Simulation summary

| compound | functional | remark | thermochemical threshold energy at 0 K [eV] |
|---|---|---|---|
| the gas-phase dissociative electron attachment e⁻ + Hf(SiMe3)Cl3 → HfCl3 + SiMe3⁻ | PBE0-D3(BJ)//ωB97X-D3(BJ) | not checked against measurements | 1.94 |